Simulation summary

ferroelectric lithium metatantalate [R3c], substitutional Co impurity at the Ta site, chemical potentials referenced to the elemental phases by HSE06 (remark: a hybrid suits this metal reservoir poorly; not checked against measurements) => formation energy with the Fermi level at midgap 7.72 eV, ground-state defect charge for E$_{F}$ − E$_{V}$ = E$_{g}$/2 -2 e, defect formation energy of the +4 charge state for E$_{F}$ at the valence band edge 5.13 eV, defect formation energy of the +3 charge state for E$_{F}$ at the valence band edge 6.13 eV, defect formation energy of the -1 charge state for E$_{F}$ at the valence band edge 11.72 eV, defect formation energy of the -3 charge state for E$_{F}$ at the valence band edge 15.98 eV